Calculated properties

HSE06 hybrid DFT predicts that a Cu interstitial defect in sapphire (aluminum oxide) (charge +2, spin 1/2, about Ci symmetry, nucleus: Al with 6 O at 1.81 to 2.07 Å, 2.83 Å from the atom with the most spin, mean of 2 alike) has an aluminum-27 nuclear quadrupole coupling eQV_zz/h of -2.51 MHz, an asymmetry of the EFG tensor of 0.89, an integrated spin magnetization in the atom's Voronoi volume of -0.001 electrons and a PAW-sphere p spin population of the atom of -0.001 electrons.